compound & symmetry & functional & result \\
\hline
CaIn2O2 & Cm & r2SCAN & density 5.98 g/cm³; energy above competing phases 42 meV/atom; cohesive energy 4.39 eV/atom; states at Fermi level 0.12 per eV per atom \\
LiMgH$_3$ & C2/m & r2SCAN & density 1.12 g/cm³; energy above competing phases 34 meV/atom; cohesive energy 2.37 eV/atom \\
dicalcium silicide & Fm$\bar{3}$m & r2SCAN & shear modulus 27 GPa; Young's modulus 66 GPa \\
TlPb$_3$O$_3$F & Pm & r2SCAN+rVV10 & density 9.41 g/cm³; cohesive energy 3.98 eV/atom \\
Mg$_2$Al$_2$O$_5$ & P$\bar{1}$ & r2SCAN & volume 9.5 Å³ per atom \\
SrAgAuGe & Amm2 & r2SCAN & computed band gap 0.00 eV \\
Li$_4$AlBO$_2$N$_2$ & Pmmn & HSE06 & computed band gap 5.02 eV \\
CaMoO$_3$ & P$\bar{1}$ & r2SCAN & computed band gap 0.33 eV \\